{"compound": "clean α-Al2O3(0001) surface", "system": "surface Al atom (bonded to 3 O, and to Ru of the adsorbate; 0.5 Å above the adsorbate-free surface's top heavy atom) beside intact adsorbed Ru(EtCp)2, adsorbed at a surface density of 0.73 × 10¹⁴ per cm²", "method": "r2SCAN on r2SCAN+rVV10 geometries", "atoms-in-molecules (AIM) charge on Al in the ground state [e]": 2.42, "net Bader charge of the core-ionized aluminum atom, core-hole charge included [e]": 2.47}